{"compound": "Ba2ZnN2", "space_group": "I4/mmm", "method": "DFT (PBE)", "mean electron effective mass [m_e]": 0.88}
{"compound": "ScInN2", "space_group": "R-3m", "method": "DFT (r2SCAN)", "mean electron effective mass [m_e]": 0.72}
{"compound": "tetragonal LiInO2", "system": "(001) plane strained biaxially by -1%", "method": "PBE+D3", "mean electron effective mass [m_e]": 0.28}
{"compound": "rock-salt MgSe", "space_group": "Fm-3m", "method": "DFT (r2SCAN)", "mean electron effective mass [m_e]": 0.30}
{"compound": "Bi1 Li6 Sb1", "space_group": "Pmmn, No. 59", "system": "superlattice with a 2 + 2 repeat", "method": "DFT (PBEsol)", "remark": "doubtful", "mean electron effective mass [m_e]": 0.36}
{"compound": "Ba1 Cl8 Sr3", "space_group": "Pm-3m, No. 221", "method": "DFT (PBE)", "mean electron effective mass [m_e]": 0.35}
{"compound": "In1 K1 Te2", "space_group": "I4/mcm, No. 140", "system": "at the lattice parameters of TlInTe2", "method": "DFT (LDA)", "mean electron effective mass [m_e]": 0.23}
{"compound": "Al2 N3 Sc1", "space_group": "P3m1, No. 156", "system": "+3% strain along [0001], no Poisson relaxation", "method": "GLLB-SC", "mean electron effective mass [m_e]": 1.31}
{"compound": "cubic K2SiF6", "method": "GLLB-SC", "remark": "doubtful: the pseudopotential, basis or grid may have caused an error", "mean electron effective mass [m_e]": 0.68}
{"compound": "H2 Sr1", "space_group": "Fm-3m, No. 225", "method": "DFT (PBE)", "mean electron effective mass [m_e]": 0.50}
{"compound": "Ga1 P1", "system": "(001) plane strained biaxially by +0.5%", "method": "DFT (LDA)", "mean electron effective mass [m_e]": 0.33, "measured": "unstrained Ga1 P1 (F-43m): electron mass 0.254 m_e"}
{"compound": "Ca2 N2 Zn1", "space_group": "I4/mmm, No. 139", "system": "ε_biax = +1.6% in the (001) plane, all other strains zero", "method": "GLLB-SC", "remark": "doubtful", "mean electron effective mass [m_e]": 0.45}
{"compound": "Al3 As4 Ga1", "space_group": "P3m1, No. 156", "method": "mBJ", "mean electron effective mass [m_e]": 0.16}
{"compound": "O8 Rb3 V1", "space_group": "I-42m, No. 121", "method": "DFT (PBEsol)", "mean electron effective mass [m_e]": 3.18}
{"compound": "3C-SiC", "space_group": "F-43m, No. 216", "system": "(001) plane strained biaxially by -3.6%", "method": "DFT (LDA)", "mean electron effective mass [m_e]": 0.29, "measured": "unstrained SiC (zincblende, F-43m): electron mass 0.31 m_e"}
{"compound": "Al2 Cu3 La1 O6", "space_group": "C2/m, No. 12", "method": "PBE+U", "mean electron effective mass [m_e]": 0.54}